Within r2SCAN+D3(BJ), C₄H₄O₂ [P2₁] is found to have an electron effective mass m* of 1.83 m_e.

SbAs₃Te₆ [P2₁/m] was studied in PBEsol (remark: doubtful: it relaxed to a cell whose proportions differ from the given one's by over 8%), where its electron effective mass m* equals 0.18 m_e.

MgSn₂Br₆ [C2/m] was studied in M06-SX, where its electron effective mass m* equals 0.45 m_e.

KBrF₂ [R3̄m] was studied in PBEsol, where its electron effective mass m* equals 1.06 m_e.

Within mBJ, Ni₂SiO₄ spinel (uniaxial strain ∥ [111]: -1.5%) is found to have an electron effective mass m* of 1.90 m_e.

Within r2SCAN, an atomically thin sheet of InSe is found to have an electron effective mass m* of 0.20 m_e.

Ag2HgSiSTe3 [Cm] was studied in PBEsol, where its electron effective mass m* equals 0.09 m_e.

GeSc₂Te₄ [I4̄] (at the lattice parameters of GeIn₂Te₄) was studied in WC, where its electron effective mass m* equals 0.81 m_e.

Within r2SCAN, W3MoO12 [Pmm2] (-0.5% biaxial strain in the (010) plane) (remark: doubtful) is found to have an electron effective mass m* of 0.27 m_e.

Within LDA+U, Pb₂Zn₂SSe₃ [R3m] is found to have an electron effective mass m* of 0.68 m_e.

Ge3Cl2Br4 [P-3m1] (+3.6% biaxial strain in the (0001) plane) was studied in rev-vdW-DF2, where its electron effective mass m* equals 0.47 m_e.

CdGa₂SiAs₄ [I4̄2m] was studied in PBEsol, where its electron effective mass m* equals 0.03 m_e.

PbH3BrClF [Pnma] was studied in SOGGA11, where its electron effective mass m* equals 2.41 m_e.

Within MS-B86bl, C5H12O4 [I-4] (at 4 GPa) is found to have an electron effective mass m* of 0.79 m_e.

C₃₀H₁₂O₄ [P1̄] (at 8 gigapascals) was studied in LDA, where its electron effective mass m* equals 1.81 m_e.

CTe₂ [Pnma] was studied in MVS, where its electron effective mass m* equals 0.83 m_e.

Within HSE06+D3, C₁₆H₈N₂ [P1̄] (at 3 gigapascals) is found to have an electron effective mass m* of 1.51 m_e.

delafossite AgInO2 [R-3m] was studied in r2SCAN, where its electron effective mass m* equals 0.31 m_e.

Mg₂Cd₈S₆TeSe₃ [Pm] was studied in TASK, where its electron effective mass m* equals 0.22 m_e.

Within AM05, Ga₂Te₅ [I4/m] ([001], [100] shear strain component = +1.12%) (remark: doubtful) is found to have an electron effective mass m* of 0.16 m_e.

Within optPBE-vdW, LiInO₂ [R3̄m] is found to have an electron effective mass m* of 0.32 m_e.

Measurements on ZnSe (F-43m) find an electron mass of 0.14 m_e (298 K). ZnSe [R3m] was studied in mBJ, where its electron effective mass m* equals 0.19 m_e.

Within PBEsol, BiSbO₄ [I4₁/amd] (at the lattice parameters of BiVO₄) (remark: doubtful: two programs disagree under PBEsol) is found to have an electron effective mass m* of 0.91 m_e.

2H-YCuO2 [P63/mmc] was studied in vdW-DF-cx (remark: doubtful), where its electron effective mass m* equals 0.73 m_e.

CsSrBi [P4/nmm] (at 2 gigapascals) was studied in LDA, where its electron effective mass m* equals 0.17 m_e.

Within r2SCAN+rVV10+SOC, C₂Cl₃N [P2₁/c] (at 1.5 gigapascals) is found to have an electron effective mass m* of 1.19 m_e.

Within PBEsol, Mg2GeO4 [Fd-3m] is found to have an electron effective mass m* of 0.32 m_e.

Within LDA, Cs₂PdTe₂ [Immm] is found to have an electron effective mass m* of 0.57 m_e.

ilmenite-type ZnTiO₃ [R3̄] (uniaxial strain ∥ [0001]: -0.5%) was studied in LDA, where its electron effective mass m* equals 3.19 m_e.

Within PBEsol, Cs2Rb2HgSb2 [R-3m] is found to have an electron effective mass m* of 0.27 m_e.

Within PBEsol, Sr2BiNbO6 [C2/m] is found to have an electron effective mass m* of 0.47 m_e.

Within PBEsol, Mg₂ZnGe₂O₇ [P4̄2₁m] is found to have an electron effective mass m* of 0.31 m_e.